## Ir(111) on Ti-ended PbTiO3(100) (tetragonal perovskite structure)
r²SCAN+rVV10 with HSE06 band edges results
electron barrier: 0.965 eV

## TiTc(100)/Cr₃C₂(001) junction
r²SCAN+rVV10 results
work of separation: 5.05 J/m²
shortest distance across: 2.17 Å
contact potential: -0.575 eV

## I41/amd Sn(100) on I-42m Cu2ZnGeSe4(001), fit 2
r²SCAN+rVV10 results
remark: this method failed a lab check: work of separation
work of separation: 0.685 J/m²

## AlₓGa₁₋ₓN (x = 0.1875)/In₀.₁₂₅Al₀.₆₂₅Ga₀.₂₅N heterojunction (substrate: Al₀.₁₈₇₅Ga₀.₈₁₂₅N(101̄0))
HSE06 + spin-orbit coupling results
electron barrier from the first layer into the second: 0.0795 eV
theoretical first layer's gap: 3.62 eV
theoretical second layer's gap: 3.80 eV

## V(110) contact to CaMoO₄(001)
r²SCAN+rVV10 with HSE06 band edges results
remark: this method failed a lab check: a barrier's change between two metals on one substrate
electron barrier: 0.356 eV
hole barrier: 4.46 eV

## Hg₀.₁₂₅Cd₀.₈₇₅S₀.₉₃₇₅Te₀.₀₆₂₅/Zn₀.₇₅Mg₀.₂₅Se₀.₆₈₇₅Te₀.₃₁₂₅ heterojunction (substrate: Zn₀.₃₇₅Mg₀.₆₂₅Se(001))
HSE06 + spin-orbit coupling results
electron barrier from the first layer into the second: 1.02 eV
hole barrier from the first layer into the second: -0.515 eV
theoretical first layer's gap: 1.55 eV
theoretical second layer's gap: 2.05 eV

## SrCaSi(100)/cubic ZrO₂(110) junction, fit 2
r²SCAN+rVV10 results
work of separation: 1.42 J/m²
shortest distance across: 2.31 Å
interface dipole: -0.117 eV

## Hf on In2AsP(001)
r²SCAN with HSE06 band edges results
remark: this method failed a lab check: a barrier's change between two contacts on one III–V crystal; this method failed a lab check: a barrier's change between two nitrides or other such compounds on Si or Ge
electron barrier: -0.112 eV
hole barrier: 0.863 eV